Simulation summary

c-boron nitride, Be<sub>B</sub>-Be<sub>B</sub>, charge -1, spin 1/2, about C2v symmetry, nucleus: N with 4 B at 1.56 to 1.58 Å, 5.11 Å from the atom with the most spin, mean of 2 alike; HSE06 hybrid DFT; principal ¹⁴N hyperfine value (smallest in size): 0.54 MHz; principal ¹⁴N hyperfine value (middle in size): 0.56 MHz; principal ¹⁴N hyperfine value (largest in size): 3.96 MHz; core-polarization part of the isotropic ¹⁴N hyperfine coupling: -1.08 MHz